compound; symmetry; case; method; result
BiRhS; P213; temperature: 300, mass of: S, mass: 127.6; Boltzmann equation in the hybrid HSE06, with S's mass set to 127.6; "proportion of lattice thermal conductivity due to interband phonon tunnelling at 300 K (Boltzmann transport, HSE06, modified mass for one element) 0.77 %; relative contribution of four-phonon processes to the scattering of heat-carrying modes at 300 K, from the HSE06 Boltzmann transport equation with the atomic mass of one element modified 2.4 %; MFP above which phonons carry half of the heat at 300 K (HSE06 Boltzmann transport, mass of one element altered) 113.6 nm; κL along a at 300 K (HSE06 BTE, one element's mass changed) 10.65 W m-1 K-1; κph,b (300 K, HSE06 BTE, modified mass for one atomic species) 10.65 W m-1 K-1; lattice thermal conductivity along the c axis at 300 K (BTE, HSE06) with the atomic mass of one element altered 10.65 W m-1 K-1"
AgRbSn; I4/mmm; -; DFT-r2SCAN; bulk modulus B0 22 GPa